PBEsol on r2SCAN geometries gives the recoil ejection of SiF from the surface of Si(111), with one Cl on each top Si atom, then modified (Cl replaced by F: 5.2 per nm²) (kick along the outward normal to the group SiF as a whole, which has 3 Si-Si bonds to the surface and whose Si lies 2.06 Å below the highest atom, 1.15 nm² cell at 0 K) (remark: the same calculation in r2SCAN missed its lab check on differences between elements' cohesive energies) a single-point removal energy of neutral SiF with no geometry optimization of 5.93 eV.